Calculated properties

At the DFT-LDA level, layered hexagonal (held flat) GaN with Sr on 4.17% of the cation sites and Zr on 4.17% of the cation sites (stress-free, one quasi-random Ga44Sr2Zr2N48 cell) (remark: not checked against measurements) shows a lattice parameter a of 3.338 Å and a c-axis lattice parameter of 4.676 Å.
According to DFT (PBEsol), layered hexagonal (held flat) GaN with Zn on 8.33% of the cation sites and Si on 8.33% of the cation sites (clamped to the wurtzite phase's (0001) plane at 0% biaxial strain, one quasi-random Ga40Zn4Si4N48 cell) (remark: not checked against measurements) has a lattice parameter a of 3.168 Å and a c-axis lattice parameter of 5.007 Å.
At the DFT (PBEsol) level, rock salt ZnO with Zr on 2.08% of the cation sites and compensating vacancies on 2.08% of the cation sites (stress-free, one quasi-random Zn46ZrO48 cell) (remark: not checked against measurements) shows a lattice parameter a of 4.271 Å.
According to DFT (PBEsol), ZrPtGa (P-62m) (remark: the lattice has imaginary phonons at 295 K in one or more functionals) has a lattice parameter a of 7.101 Å and a c-axis lattice parameter of 3.5555 Å.
At the DFT-LDA level, cubic (zinc blende) GaN with 18.8 cation% substitutional Ca and compensating N vacancies (6.25% of N sites) (zero pressure, one Ga39Ca9N45 SQS) (remark: not checked against measurements) shows a lattice parameter a of 4.574 Å.
According to r2SCAN+rVV10, AlN:Nd (4.17 cat%), layered hexagonal structure with the layers fixed flat (zero pressure, one Al46Nd2N48 SQS) (remark: not checked against measurements) has a lattice parameter a of 3.323 Å and a c-axis lattice parameter of 4.228 Å.
At the DFT-LDA level, Al-doped rutile TiO2 with 1 Al replacing Ti and 1 interstitial H per 8 formula units (most stable candidate in the search, (101) layer of P1 symmetry locked in plane to the IrO2 lattice, rutile prototype axes) (remark: not checked against measurements; for one orientation of the dopants; the film keeps a shear from its dopants' order) shows a lattice parameter a of 4.661 Å, a b of 4.366 Å and a c-axis lattice constant of 2.919 Å.
At the DFT (PBEsol) level, GaN in the flat-layer P6_3/mmc-type hexagonal structure (planarity imposed), with Ca on 12.5% and Ge on 12.5% of cation sites (zero pressure, one Ga36Ca6Ge6N48 SQS) (remark: not checked against measurements) shows a lattice parameter a of 3.406 Å and a c-axis lattice parameter of 4.630 Å.
At the r2SCAN meta-GGA level, AlN in the NaCl (B1) structure containing 12.5% zinc and 12.5% germanium on the metal sites (zero pressure, one Al36Zn6Ge6N48 SQS) (remark: not checked against measurements) shows a lattice parameter a of 4.093 Å.
At the r2SCAN+rVV10 level, polar Pca2₁ HfO2 containing La on 6.25% of cation sites together with compensating O-site vacancies on 1.56% of O sites ((111) film, biaxial strain ε = +3%, one quasi-random cation arrangement in a Hf30La2O63 cell) (remark: not checked against measurements) shows a lattice parameter a of 5.333 Å, a lattice parameter b of 5.114 Å and a c-axis lattice parameter of 5.134 Å.
At the DFT-LDA level, Pca2₁ Hf0.5Zr0.5O2 with Al on 6.25% and Ta on 6.25% of the cation sites ((001) film, biaxial strain ε = 0%, one quasi-random cation arrangement in a Hf14Zr14Al2Ta2O64 cell) (remark: not checked against measurements) shows a lattice parameter a of 5.193 Å, a lattice parameter b of 4.958 Å and a c-axis lattice parameter of 4.990 Å.
According to DFT (PBEsol), SiO2 (P4_2/mnm, #136) (rutile-type) has a lattice parameter a of 4.197 Å and a c-axis lattice parameter of 2.681 Å. In experiments on it, a = 4.173, c = 2.672 Å (stishovite, quenched from high pressure, X-ray diffraction).
At the DFT (PBEsol) level, rock-salt ZnS doped with 33.3 at.% Ca (cation basis) (zero pressure, one Zn32Ca16S48 SQS) (remark: not checked against measurements) shows a lattice parameter a of 5.323 Å.
At the DFT (PBEsol) level, a (111) superlattice of perovskite BaTiO3 and BaZrO3 (3 and 1 cation planes in turn, stress-free, space group P1, pseudocubic axes a ≤ b ≤ c) (remark: not checked against measurements; functionals give different space groups) shows a lattice parameter a of 4.023 Å, a b of 4.027 Å, a c-axis lattice constant of 4.041 Å, a volume per f.u. of 65.49 Å3, a mean metal–anion–metal bridging angle between octahedra of 175.0 ° and a maximum deviation of the cell angles from 90° of 0.1 °.
At the DFT-LDA level, AlN in the flat-layer P6_3/mmc-type hexagonal structure (planarity imposed), with Ca on 8.33% and Ti on 8.33% of cation sites (lattice-matched in plane to wurtzite (0001), biaxially strained by -2%, one SQS supercell (Al40Ca4Ti4N48)) (remark: not checked against measurements) shows a lattice parameter a of 3.099 Å and a c-axis lattice parameter of 4.516 Å.
At the DFT-LDA level, perovskite BaZrO3 with 1 Sc for Zr and 1 interstitial H in 8 formula units (lowest arrangement found, stress-free, space group Pm, pseudocubic axes a ≤ b ≤ c) (remark: not checked against measurements) shows a lattice parameter a of 4.122 Å, a b of 4.147 Å, a c-axis lattice constant of 4.168 Å, a volume per f.u. of 71.25 Å3, a mean metal–anion–metal bridging angle between octahedra of 170.6 ° and a maximum deviation of the cell angles from 90° of 0.5 °.
At the r2SCAN+rVV10 level, perovskite (SrTiO3)_8 containing 4 Sr-site Bi and 4 Ti-site Sc (Cc (No. 9), one stress-free SQS cell, pseudocubic setting with a ≤ b ≤ c) (remark: not checked against measurements) shows a lattice parameter a of 3.969 Å, a b of 4.007 Å, a c-axis lattice constant of 4.007 Å, a volume per f.u. of 63.74 Å3, a mean metal–anion–metal bridging angle between octahedra of 157.7 ° and a maximum deviation of the cell angles from 90° of 0.4 °.
At the r2SCAN+rVV10 level, SnO (P4/nmm, #129) (litharge structure) shows a lattice parameter a of 3.799 Å and a c-axis lattice parameter of 4.776 Å. As measured, it has a = 3.79, c = 4.83 Å (romarchite).
According to r2SCAN+rVV10, polar orthorhombic (Pca21) HfO2 with Sc on 9.38% of the cation sites and V on 9.38% of the cation sites (stress-free, one quasi-random Hf26Sc3V3O64 cell) (remark: not checked against measurements) has a lattice parameter a of 5.253 Å, a lattice parameter b of 4.986 Å and a c-axis lattice parameter of 5.031 Å.
At the DFT (PBEsol) level, layered hexagonal (held flat) ZnO with S on 8.33% of the anion sites (stress-free, Zn48O44S4 cell) (remark: not checked against measurements) shows a lattice parameter a of 3.442 Å and a c-axis lattice parameter of 4.636 Å.
At the DFT-LDA level, GaN:Cr (25 cat%), layered hexagonal structure with the layers fixed flat (zero pressure, one Ga36Cr12N48 SQS) (remark: not checked against measurements; an electronic state is unsure) shows a lattice parameter a of 3.331 Å and a c-axis lattice parameter of 4.415 Å.
At the DFT-LDA level, zinc blende AlN with Be on 8.33% of the cation sites and Ti on 8.33% of the cation sites (stress-free, one quasi-random Al40Be4Ti4N48 cell) (remark: not checked against measurements) shows a lattice parameter a of 4.330 Å.
At the DFT (PBEsol) level, layered hexagonal (held flat) ZnO with Li on 25% of the cation sites and Ga on 25% of the cation sites (stress-free, one quasi-random Zn24Li12Ga12O48 cell) (remark: not checked against measurements) shows a lattice parameter a of 3.404 Å and a c-axis lattice parameter of 4.334 Å.
At the DFT-LDA level, GaN in the flat-layer P6_3/mmc-type hexagonal structure (planarity imposed), with Mg on 4.17% and Sn on 4.17% of cation sites (zero pressure, one Ga44Mg2Sn2N48 SQS) (remark: not checked against measurements) shows a lattice parameter a of 3.303 Å and a c-axis lattice parameter of 4.668 Å.
At the DFT-LDA level, sphalerite-structure GaN:(Zn,Ge) with 25 at.% Zn and 25 at.% Ge relative to all cations (zero pressure, one Ga24Zn12Ge12N48 SQS) (remark: not checked against measurements) shows a lattice parameter a of 4.461 Å.
At the r2SCAN+rVV10 level, AlN in the flat-layer P6_3/mmc-type hexagonal structure (planarity imposed), with Zn on 8.33% and Hf on 8.33% of cation sites (lattice-matched in plane to wurtzite (0001), biaxially strained by +1%, one SQS supercell (Al40Zn4Hf4N48)) (remark: not checked against measurements) shows a lattice parameter a of 3.193 Å and a c-axis lattice parameter of 4.468 Å.
According to DFT (PBEsol), ZnS:Mg (50 cat%), layered hexagonal structure with the layers fixed flat (zero pressure, one Zn24Mg24S48 SQS) (remark: not checked against measurements) has a lattice parameter a of 4.120 Å and a c-axis lattice parameter of 5.430 Å.
According to r2SCAN+rVV10, phosphorus-doped TiO2 (anatase) with titanium vacancies (Ti sites per 12 f.u.: 4 substituted, 1 empty) (lowest in energy of the arrangements tried, cell shape and volume relaxed, space group P1, parent anatase cell axes with a ≤ b) (remark: not checked against measurements; the anatase cell is partly reconstructed) has a lattice parameter a of 3.503 Å, a b of 3.763 Å, a c-axis lattice constant of 10.321 Å, a volume per f.u. of 33.94 Å3 and a maximum deviation of the cell angles from 90° of 2.7 °.
According to r2SCAN+rVV10, sphalerite-structure GaN:(Li,Hf) with 12.5 at.% Li and 25 at.% Hf relative to all cations (zero pressure, one Ga30Hf12Li6N48 SQS) (remark: not checked against measurements) has a lattice parameter a of 4.614 Å.
According to DFT (PBEsol), GaN in the flat-layer P6_3/mmc-type hexagonal structure (planarity imposed), with Zn on 12.5% and W on 4.17% of cation sites (zero pressure, one Ga40Zn6W2N48 SQS) (remark: not checked against measurements) has a lattice parameter a of 3.319 Å and a c-axis lattice parameter of 4.750 Å.
According to DFT (PBEsol), Sr5Ti4O13:Pb (Ruddlesden-Popper structure, 4 Pb in place of Sr per 2 f.u.) (lowest-energy arrangement found, stress-free, space group P-1, axes of the ideal Ruddlesden-Popper cell with a ≤ b) (remark: not checked against measurements) has a lattice parameter a of 3.881 Å, a b of 3.954 Å, a c-axis lattice constant of 36.036 Å, a volume per f.u. of 276.00 Å3, a mean metal–anion–metal bridging angle between octahedra of 170.7 ° and a maximum deviation of the cell angles from 90° of 3.3 °.
At the r2SCAN meta-GGA level, AlN in the NaCl (B1) structure containing 8.33% strontium and 8.33% hafnium on the metal sites (zero pressure, one Al40Sr4Hf4N48 SQS) (remark: not checked against measurements) shows a lattice parameter a of 4.251 Å.